Crystal; Case; Method; Remark; Result
low-density a-InGaZnO₄ model with ρ = 5.24 g·cm⁻³; "Ga atom (bonded to 4 O; 2.72 Å from the defect) at interstitial H (charge -1; as H on metal; nearest metals In at 1.7 Å, Ga at 2.7 Å, Zn at 3.0 Å, Zn at 3.3 Å and Ga at 3.5 Å)"; r2SCAN; "not checked against measurements; a learned potential made the glass; usually not the lowest form at this charge; without the cell's charged background, about 0.2 eV higher per unit of positive charge; with the core hole its sign may differ"; "initial-state Ga 1s binding-energy shift (relative to its element's mean in the defect-free film) -0.09 eV; initial-state Ga 1s binding-energy shift (relative to the same atom without the defect) 0.05 eV"
amorphous multicomponent oxide with In, Ga and Zn cations in a mole ratio of 10:1:1; "Ga atom (bonded to 4 O; 3.70 Å from the defect) at interstitial H (charge -1; as H on metal; nearest metals In at 1.8 Å, In at 2.1 Å, In at 2.9 Å, In at 2.9 Å and In at 3.2 Å)"; r2SCAN; "not checked against measurements; a learned potential made the glass; usually not the lowest form at this charge; without the cell's charged background, about 0.2 eV higher per unit of positive charge; with the core hole its sign may differ"; "initial-state Ga 1s binding-energy shift (relative to its element's mean in the defect-free film) 0.22 eV; initial-state Ga 1s binding-energy shift (relative to the same atom without the defect) 0.17 eV"
amorphous Ga₂O₃; "Ga atom (bonded to 5 O; 2.43 Å from the defect) at interstitial H (charge +1; as a hydroxyl; nearest metals Ga at 2.3 Å, Ga at 2.4 Å, Ga at 2.5 Å, Ga at 2.7 Å and Ga at 3.1 Å)"; r2SCAN; "not checked against measurements; a learned potential made the glass; without the cell's charged background, about 0.2 eV higher per unit of positive charge; with the core hole its sign may differ"; "initial-state Ga 1s binding-energy shift (relative to its element's mean in the defect-free film) 0.08 eV; initial-state Ga 1s binding-energy shift (relative to the same atom without the defect) 0.28 eV"
amorphous In-Ga-Zn oxide (In:Ga:Zn = 1:4:1); "Ga atom (bonded to 4 O; to 5 O without the defect; 2.22 Å from the defect) at an O vacancy (charge +2; the missing O was bonded to 2 In and 1 Ga; nearest metals Ga at 2.2 Å, In at 2.5 Å, In at 2.6 Å, Ga at 3.1 Å and In at 3.4 Å)"; r2SCAN; "not checked against measurements; a learned potential made the glass; without the cell's charged background, about 0.2 eV higher per unit of positive charge; with the core hole its sign may differ"; "initial-state Ga 1s binding-energy shift (relative to its element's mean in the defect-free film) 0.43 eV; initial-state Ga 1s binding-energy shift (relative to the same atom without the defect) 0.67 eV"
amorphous multicomponent oxide with In, Ga and Zn cations in a mole ratio of 4:2:3; "Ga atom (neighbours O at 1.84, 1.84, 1.86 and 1.89 Å; nearest metal In at 2.99 Å), defect-free, melt-quenched sample 1"; r2SCAN; "not checked against measurements; a learned potential made the glass"; initial-state Ga 1s binding-energy shift (relative to its element's mean in the defect-free film) 0.13 eV
amorphous multicomponent oxide with In, Ga and Zn cations in a mole ratio of 1:3:2; "Ga atom (bonded to 4 O; 3.69 Å from the defect) at an O vacancy (charge +2; the missing O was bonded to 2 In and 2 Zn; nearest metals In at 2.0 Å, In at 2.2 Å, Zn at 2.7 Å, Zn at 3.2 Å and Zn at 3.7 Å)"; r2SCAN; "not checked against measurements; a learned potential made the glass; without the cell's charged background, about 0.2 eV higher per unit of positive charge; with the core hole its sign may differ"; "initial-state Ga 1s binding-energy shift (relative to its element's mean in the defect-free film) 0.23 eV; initial-state Ga 1s binding-energy shift (relative to the same atom without the defect) 0.43 eV"
amorphous multicomponent oxide with In, Ga and Zn cations in a mole ratio of 2:2:1; "Ga atom (bonded to 4 O; 2.32 Å from the defect) at interstitial H (charge +1; as a hydroxyl; nearest metals Ga at 2.3 Å, Ga at 2.5 Å, Ga at 2.6 Å, In at 2.7 Å and In at 3.5 Å)"; r2SCAN; "not checked against measurements; a learned potential made the glass; includes a lasting rearrangement of the glass; without the cell's charged background, about 0.2 eV higher per unit of positive charge; with the core hole its sign may differ"; "initial-state Ga 1s binding-energy shift (relative to its element's mean in the defect-free film) -0.06 eV; initial-state Ga 1s binding-energy shift (relative to the same atom without the defect) 0.14 eV"
amorphous Ga-Zn-O with Ga:Zn = 1:2; "Ga atom (bonded to 4 O; 3.44 Å from the defect) at an O vacancy (charge +2; the missing O was bonded to 1 Ga and 2 Zn; nearest metals Zn at 2.5 Å, Zn at 2.5 Å, Ga at 2.9 Å, Ga at 3.1 Å and Ga at 3.4 Å)"; r2SCAN; "not checked against measurements; a learned potential made the glass; includes a lasting rearrangement of the glass; without the cell's charged background, about 0.2 eV higher per unit of positive charge; with the core hole its sign may differ"; "initial-state Ga 1s binding-energy shift (relative to its element's mean in the defect-free film) -0.15 eV; initial-state Ga 1s binding-energy shift (relative to the same atom without the defect) -0.20 eV"
amorphous In-Ga oxide (In:Ga = 1:5); "Ga atom (bonded to 4 O; to 5 O without the defect; 3.53 Å from the defect) at an O vacancy (charge +2; the missing O was bonded to 4 Ga; nearest metals Ga at 2.2 Å, Ga at 2.2 Å, Ga at 2.5 Å, Ga at 2.7 Å and Ga at 3.5 Å)"; r2SCAN; "not checked against measurements; a learned potential made the glass; without the cell's charged background, about 0.2 eV higher per unit of positive charge; with the core hole its sign may differ"; "initial-state Ga 1s binding-energy shift (relative to its element's mean in the defect-free film) 0.51 eV; initial-state Ga 1s binding-energy shift (relative to the same atom without the defect) 0.47 eV"
amorphous In-Ga-O with In:Ga = 1:1; "Ga atom (bonded to 4 O; to 5 O without the defect; 2.51 Å from the defect) at an O vacancy (charge +2; the missing O was bonded to 2 In and 1 Ga; nearest metals Ga at 2.5 Å, In at 2.5 Å, In at 2.6 Å, Ga at 2.7 Å and In at 3.4 Å)"; r2SCAN; "not checked against measurements; a learned potential made the glass; without the cell's charged background, about 0.2 eV higher per unit of positive charge; with the core hole its sign may differ"; "initial-state Ga 1s binding-energy shift (relative to its element's mean in the defect-free film) 0.60 eV; initial-state Ga 1s binding-energy shift (relative to the same atom without the defect) 0.37 eV"
amorphous multicomponent oxide with In, Ga and Zn cations in a mole ratio of 1:1:4; "Ga atom (with a share of the trapped electrons; neighbours O at 1.98, 2.04, 2.06 and 2.09 Å; nearest metal Zn at 2.57 Å; 1.59 Å from the defect) at an O vacancy (charge 0; the missing O was bonded to 1 In, 1 Ga and 2 Zn; nearest metals Ga at 1.6 Å, Zn at 1.7 Å, In at 2.4 Å, Zn at 2.6 Å and Zn at 3.3 Å)"; r2SCAN; "not checked against measurements; a learned potential made the glass; with the core hole its sign may differ"; "initial-state Ga 1s binding-energy shift (relative to its element's mean in the defect-free film) 0.32 eV; initial-state Ga 1s binding-energy shift (relative to the same atom without the defect) 0.19 eV"